Simulation summary

[r2SCAN] 15R-zinc sulphide, [11-20] axis strained uniaxially by +1.2%: lowest optical phonon at the zone centre (negative if imaginary) = 49.18 cm⁻¹, mean electronic relative permittivity = 5.391, long-wavelength refractive index (mean over directions) = 2.322; vs measured: unstrained ZnS (cubic, F-43m): electronic permittivity = 5.1 (298 K); unstrained ZnS (zincblende, F-43m): refractive index = 2.25 (at 10600 nm)
[r2SCAN] ordered Hf0.5Zr0.5O2 (space group Cmmm, No. 65): lowest optical phonon at the zone centre (negative if imaginary) = 113.8 cm⁻¹, mean lattice thermal conductivity at 300 K = 20.98 W/(m K), mean lattice thermal conductivity at 300 K with a single isotope of each element = 21.19 W/(m K)